{"compound": "Hf3B4", "space_group": "Immm", "system": "at 10 GPa", "method": "HSEsol", "V/N [Å^3/atom]": 11.0}
{"compound": "CH3F", "space_group": "P21/c", "system": "at 2 GPa", "method": "DD-RSH-CAM", "remark": "doubtful: the cells may differ in a second way, such as a distortion that only some of them made, so their differences needn't come from the stated change", "computed band gap [eV]": 12.83}